Computed values

Q: What does DFT-PBEsol give for the band of the C-H stretch of CH3 bonded to Si (the lower in wavenumber of 2 such; one mode per cell) at the reacting site after the step SiMe3* → SiMe2* + Me* (earlier: SiMe3(NMe2) dissociates at its bond to NMe2) on bare Ru(0001) (1.0 nm² cell) (remark: not checked against measurements; the product may have lower forms)?
A: The per-cell infrared absorption intensity for light polarized normal to the surface is 0.3 km/mol.